Computed values

formula & space group & system & method & remark & cell volume per atom [A^3/atom] \\
\hline
RuFeAl$_{2}$ & P4/mmm, No. 123 & - & SevenNet-0 (machine-learned potential) & - & 12.9 \\
LiAgGeO$_{3}$ & Pmm2, No. 25 & - & DFT (PBE) & - & 14.0 \\
Eu2HgCd & Fm-3m & - & PET-OMat-S (machine-learned potential) & - & 30.0 \\
Ca$_{5}$CdO$_{6}$ & Cm, No. 8 & -1.5% uniaxial strain along [100] & DFT (PBEsol) & - & 15.8 \\
WMo$_{2}$ & P$\bar{3}$m1, No. 164 & -1.5% uniaxial strain along [0001] & DFT (PBE) & - & 15.8 \\
TiCrC$_{2}$ & P4/mmm, No. 123 & - & DFT-LDA & doubtful & 8.8 \\
ordered GaSb$_{0.75}$P$_{0.25}$ & P$\bar{4}$3m, No. 215 & - & DFT (PBEsol) & - & 26.1 \\
Li$_{2}$GaAlO$_{4}$ & Pc, No. 7 & +2% biaxial strain in the (001) plane & MACE-MPA-0+D3(BJ) (machine-learned potential) & - & 10.9 \\